| Formula | Symmetry | System | Functional | Remark | Result |
|---|---|---|---|---|---|
| SiGeO4 | P21 | (100) surface, 4.4 Å film | HSEsol | - | calculated band gap 5.95 eV |
| orthorhombic tritantalum pentanitride | - | (001) face, 15.4 Å film | RPBE | - | electron affinity 3.09 eV |
| GaAl$_{2}$N$_{3}$ | P6$_{3}$mc | neutral Al vacancy defect (site 2 of 2), 48-atom cell | DFT-HSE06 | - | calculated gap between filled and empty levels 1.130 eV; net spin moment of the cell 3 μB; largest spin moment on one atom 0.554 μB |
| AlBN$_{2}$ | P3m1 | (11-20) face, 5.7 Å film | HSE06@PBE | - | ionization potential 5.95 eV |
| Cd$_{3}$S$_{2}$Se | P-3m1 | As-on-S substitution, 1 in 8 | DFT-r2SCAN | - | lattice constant a 3.913 Å; lattice constant c 9.667 Å; mean distance from the doped site to its 6 nearest neighbours 2.762 Å; change in volume per atom 1.005 % |
| Pt6Se5STe6 | P31m | - | rev-vdW-DF2 | doubtful: it includes the strain energy of another functional's geometry | energy of mixing from PtSTe and PtSeTe in the P-3m1 structure 1.237 meV/atom |
| BiSbSTe2 | R3m | - | LDA (VWN) | - | mean electron effective mass 0.20 electron masses |
| perovskite yttrium orthochromite | - | - | DFT-PBEsol | not the ground state | volume 10.8 Å³ per atom |